Computed values

r²SCAN gives orthorhombic HfN4Y3 [Cmmm] a mass density of 7.60 g/cm^3, a formation energy ΔE_cp relative to the most competing phases of 10 meV atom⁻¹, an atomisation energy per atom of 6.70 eV atom⁻¹ and a DOS(E_F) of 0.14 per eV per atom.

GGA-PBEsol predicts that tetragonal MgZr8 [I4/mmm] has a mass density of 6.29 g/cm^3, a formation energy ΔE_cp relative to the most competing phases of 33 meV atom⁻¹ and a DOS(E_F) of 1.13 per eV per atom.

r2SCAN+rVV10 predicts that tetragonal In2P4SnZn [I-42m] has a mass density of 4.67 g/cm^3, a formation energy ΔE_cp relative to the most competing phases of 8 meV atom⁻¹ and an atomisation energy per atom of 3.38 eV atom⁻¹.

r²SCAN gives α-O3SiSr a mass density of 3.65 g/cm^3, a formation energy ΔE_cp relative to the most competing phases of -57 meV atom⁻¹ and an atomisation energy per atom of 6.25 eV atom⁻¹. Experimentally, O3SiSr (C2/c) has a density of 3.65 g/cm³ (monoclinic).